Computed values

transition-state theory on rev-vdW-DF2//r2SCAN+rVV10 predicts that bis(ethylcyclopentadienyl)ruthenium adsorbed on a full inhibitor layer of 3-hexyne (bound by hexyne → C6H9* + ½ H2; 2.7 per nm²), less one molecule per cell, on bare Cu(111) surface (1.48 nm² cell, gas at 10 Pa) (remark: not checked against measurements; with estimated vibrations) has a log10 of the equilibrium fractional coverage by the intact molecule, ignoring reactions (250 °C) of -6.6.
transition-state theory on rev-vdW-DF2//r2SCAN+rVV10 gives MoO2Cl2 adsorbed on a full inhibitor layer of phenol (bound by phenol + OH* → C6H5O* + H2O; 3.6 per nm²), less one molecule per cell, on amorphous Al₂O₃ surface with an OH density of 7.2 nm⁻² (1.11 nm² cell, gas at 10 Pa) (remark: not checked against measurements; one patch of a glass that a learned potential made; the slab has a lower form; with estimated vibrations) a log10 of the equilibrium fractional coverage by the intact molecule, ignoring reactions (400 °C) of -6.2.
transition-state theory on r2SCAN+rVV10 gives bis(cyclopentadienyl)ruthenium adsorbed on a full inhibitor layer of acetylacetone (enol) (bound by Hacac → C5H7O2* + ½ H2; 2.5 per nm²), less one molecule per cell, on bare Ru(0001) surface (1.57 nm² cell, gas at 10 Pa) (remark: not checked against measurements; with estimated vibrations) a log10 of the equilibrium fractional coverage by the intact molecule, ignoring reactions (250 °C) of -4.8.
transition-state theory on rev-vdW-DF2//r2SCAN+rVV10 gives MoO2Cl2 adsorbed on a full inhibitor layer of trimethoxy(propyl)silane (bound by Si(nPr)(OMe)3 → SiC5H13O2* + CH2O* + ½ H2; 2.0 per nm²) on bare Mo(110) surface (1.54 nm² cell, gas at 10 Pa) (remark: not checked against measurements; it binds more strongly between the inhibitors; the adsorbed precursor is ionized, so this holds only at about one per cell; with estimated vibrations) a log10 of the equilibrium fractional coverage by the intact molecule, ignoring reactions (400 °C) of -6.3.
transition-state theory on rev-vdW-DF2//r2SCAN+rVV10 gives tetraisopropoxohafnium adsorbed on a full inhibitor layer of bis(dimethylamino)dimethylsilane (bound by SiMe2(NMe2)2 → SiC4H12N* + C2H6N*; 1.3 per nm²) on bare W(110) surface (1.48 nm² cell, gas at 10 Pa) (remark: not checked against measurements; with estimated vibrations) a log10 of the equilibrium fractional coverage by the intact molecule, ignoring reactions (250 °C) of -9.0.
transition-state theory on rev-vdW-DF2//r2SCAN+rVV10 predicts that bis(tert-butylimido)bis(dimethylamido)molybdenum adsorbed on bare Pt(111) surface (1.07 nm² cell, gas at 10 Pa) (remark: this method missed its lab check on desorption; its electronic state is in doubt) has a log10 of the equilibrium fractional coverage by the intact molecule, ignoring reactions (250 °C) of 0.0.
transition-state theory on r2SCAN+rVV10 predicts that butanethiol adsorbed on hydroxylated rutile SnO2(110), with 4.7 terminal OH and 4.7 bridging OH per nm² (1.29 nm² cell, gas at 10 Pa) (remark: not checked against measurements; sensitive to the slab's thickness) has a log10 of the equilibrium fractional coverage by the intact molecule, ignoring reactions (250 °C) of -7.4.
transition-state theory on optB88-vdW//r2SCAN+rVV10 predicts that MoO2Cl2 adsorbed on a full inhibitor layer of trimethoxy(propyl)silane (bound by Si(nPr)(OMe)3 → SiC5H13O2* + CH3O*; 1.3 per nm²), less one molecule per cell, on clean TiSi₂(001) with the C54 structure (1.57 nm² cell, gas at 10 Pa) (remark: not checked against measurements; the slab has a lower form; with estimated vibrations) has a log10 of the equilibrium fractional coverage by the intact molecule, ignoring reactions (400 °C) of 0.0.
transition-state theory on HSE06-D3(BJ)//r2SCAN+rVV10 predicts that MoO2Cl2 adsorbed on a full inhibitor layer of HCOOH (bound by HCOOH + NH2* → CHO2* + NH3; 4.3 per nm²) on amorphous Si3N4 with 4.3 NH2 and 4.3 NH per nm² (1.16 nm² cell, gas at 10 Pa) (remark: not checked against measurements; one patch of a glass that a learned potential made; the slab has a lower form; with estimated vibrations) has a log10 of the equilibrium fractional coverage by the intact molecule, ignoring reactions (400 °C) of -6.1.
transition-state theory on rev-vdW-DF2//r2SCAN+rVV10 gives bis(ethylcyclopentadienyl)ruthenium adsorbed on a full inhibitor layer of acetic acid (bound by AcOH + OH* → C2H3O2* + H2O; 5.6 per nm²) on Cu2O(100) with 5.6 bridging OH per nm² (a model of copper's native oxide) (1.43 nm² cell, gas at 10 Pa) (remark: not checked against measurements; with estimated vibrations) a log10 of the equilibrium fractional coverage by the intact molecule, ignoring reactions (250 °C) of -9.9.
transition-state theory on r2SCAN+rVV10 gives MoCl5 adsorbed on a full inhibitor layer of bis(dimethylamino)dimethylsilane (bound by SiMe2(NMe2)2 + H* → SiC4H12N* + C2H7N; 1.9 per nm²), less one molecule per cell, on disordered RuO2 layer on Ru(0001), with 3.8 OH per nm² (a model of ruthenium's native oxide) (1.57 nm² cell, gas at 10 Pa) (remark: not checked against measurements; its electronic state is in doubt; one patch of a glass that a learned potential made; with estimated vibrations) a log10 of the equilibrium fractional coverage by the intact molecule, ignoring reactions (400 °C) of 0.0.
transition-state theory on r2SCAN+rVV10 gives tetrakis(dimethylamido)hafnium adsorbed on a full inhibitor layer of (dimethylamino)trimethylsilane (bound by SiMe3(NMe2) + H* → SiC3H9* + C2H7N; 2.7 per nm²) on amorphous MoO₃ surface bearing 4.1 OH groups per square nanometer, a model of the native oxide on Mo metal (1.46 nm² cell, gas at 10 Pa) (remark: not checked against measurements; one patch of a glass that a learned potential made; with estimated vibrations) a log10 of the equilibrium fractional coverage by the intact molecule, ignoring reactions (250 °C) of -8.3.